Simulation summary

Compound & Symmetry & Method & net magnetization [μB per atom] \\
\hline
Eu$_2$PI & #166 & r2SCAN+rVV10 & 3.5 \\
Eu$_2$FeSbO$_7$ & #74 & r2SCAN+U & 1.1 \\
GeV2I6 & C2/m & r2SCAN+U+rVV10 & 0.7 \\
MgCrTiS$_4$ & #74 & r²SCAN & 0.6 \\
NbFe$_2$Pt$_3$ & #123 & r²SCAN & 0.0 \\
NaCoAsCl$_6$ & #149 & r2SCAN+U & 0.0 \\
Pu$_2$Ti$_2$O$_7$ & #12 & r²SCAN & 0.0 \\
NiRuRh$_6$ & #123 & r²SCAN & 0.0 \\
CsTlMn$_2$Cl$_6$ & #15 & r2SCAN+U+rVV10 & 0.0 \\
NbMoNi$_{14}$ & #123 & r²SCAN & 0.3 \\
Ca$_3$F$_7$ & #12 & r²SCAN & 0.1 \\
Ni2RhGe & P4/mmm & r²SCAN & 0.2 \\